We ran LDA on Sb$_4$Sn$_3$ (Fd-3m) (under 3 GPa) (remark: doubtful: it includes the strain energy of another functional's geometry) and found that its H − H(P63/m) is 158.9 meV per atom. We ran PBE on Sn3Si (P3m1) and found that its mean atomic volume is 32.2 Å^3/atom. We ran PBE on Mg3ZnSe4 (Cm) and found that its mean atomic volume is 26.1 Å^3/atom. When GaN (zincblende, F-43m) at ambient pressure is measured, the static permittivity is 9.4 (300 K). We ran PBE on cubic gallium(III) nitride (under 4.5 GPa) and found that its static dielectric constant is 10.6. When unstrained SiO2 (amorphous, vitreous silica) is measured, the static permittivity is 3.8 (293 K). When rutile-type silicon dioxide (under uniaxial strain of +1.5% in the [100] direction) is calculated with PBEsol, the static dielectric constant is 10.9. When S$_5$Se$_3$W$_4$ (Cm) (Cm-type order, 35% pairs of dissimilar atoms) is calculated with GFN1-xTB (tight binding), the mean atomic volume is 17.7 Å^3/atom. We ran PBE on Ge$_2$NiPt$_3$Si$_2$ (Pm) ((100) in-plane biaxial strain of +3%, no out-of-plane cell relaxation) and found that its theoretical energy band gap is 0.00 eV. We ran EAM (force field) on Fe$_2$W Laves phase and found that its mean atomic volume is 12.8 Å^3/atom.